Q: What does r²SCAN give for KHgSb (P63/mmc, no. 194)?
A: The volume is 34.6 Å³/atom.